First-principles data

compound, space group, system, method, remark, result
orthorhombic CoTiGe, "Pnma, No. 62", -, HSE06 hybrid DFT, -, formation energy -0.46 eV per atom
monoclinic Co2WRu, "P2/m, No. 10", periodic 4/4 multilayer, DFT (PBEsol), -, average distance from Ru to its 12 nearest neighbors 2.574 angstrom; average distance from W to its 12 nearest neighbors 2.611 angstrom
orthorhombic Mn2HfAsP, "Pmmn, No. 59", periodic 2/2 multilayer, r2SCAN meta-GGA, -, density of states within about 0.4 eV of the Fermi energy 0.753 states/eV per atom
tetragonal InMg2CaO, "P4/mmm, No. 123", -, AM05, doubtful: it includes the strain energy of another functional's geometry, formation energy -1.14 eV per atom
ZnPbSeTe, -, "sheet, bilayer, 0° twist, Se atop Zn", HISS, -, calculated lowest direct bandgap 1.925 eV
orthorhombic Al2PtPdY4, "Pmm2, No. 25", periodic 2/2 multilayer, PET-OMat-S (machine-learned potential), -, atomic volume 23.7 Å³/atom
tetragonal GaZnNi2Pd2Hf2, "P-4m2, No. 115", periodic 1/1 multilayer, DFT (PBEsol), -, atomic volume 14.7 Å³/atom
trigonal Al2AuAgS4, "P3m1, No. 156", periodic 3/3 multilayer, HSE06 hybrid DFT, -, formation energy -0.75 eV per atom